Q: What does vdW-DF2 give for AgRu (#123)?
A: The cell volume per atom is 17.3 Å³/atom.

Task: estimate the PET-OMat-S (machine-learned potential) result for CaHfN2 (#59).
Answer: formation energy -1.49 eV atom⁻¹

Task: estimate the HSE06 result for KRb5Cu2Br4 (#12).
Answer: bulk modulus K 10 GPa

Task: estimate the SevenNet-0 (machine-learned potential) result for VMoRh10 (#44).
Answer: cell volume per atom 14.2 Å³/atom

Task: estimate the r2SCAN result for B2Al2NP3 (P3m1) (+1% uniaxial strain along [11-20], other dimensions held).
Answer: energy relative to the unstrained structure 1.019 meV atom⁻¹ and uniaxial stress (+ tensile, − compressive) 2.615 GPa

Task: estimate the LDA result for WFe2Ni (#123).
Answer: electronic DOS in a window of about ±0.2 eV centered on the Fermi energy 1.008 states/eV per atom, ⟨vF⟩ 2.466 10⁵ m/s and maximum atom-resolved spin moment 0.000 Bohr magnetons

Task: estimate the HSE06 result for RuAl2B2 (#127).
Answer: formation energy -0.41 eV atom⁻¹

Q: What does PBEsol+DMFT give for VCrPt6 (#123)?
A: The highest long-lived on-site d-electron moment in the paramagnetic (PM) phase is 3.751 Bohr magnetons and the largest instantaneous d-shell moment m_inst is 3.938 Bohr magnetons.